Computed values

Within a photodiode's simulation (drift-diffusion, with HSE06's gap and AMSET on r²SCAN's bands), monoclinic mercuric molybdate (HgMoO4) (space group C2/c, monoclinic) is found to have a bandwidth (BW) as a photodiode of 2.44 GHz, a product of 3 dB bandwidth and QE of 2.44 GHz, a saturation photocurrent per unit area of 276.5 A/cm² and a quantum efficiency under 193 nm illumination of 100 %.

tetragonal SrLa8Co4 (space group I4/m, tetragonal) was studied in r2SCAN, where its ρ equals 5.75 g/cm3, its energy above the convex hull of competing phases equals 86 meV/atom, its cohesive energy (E_coh) equals 3.98 eV atom⁻¹ and its density of states at the Fermi level equals 0.87 per eV per atom.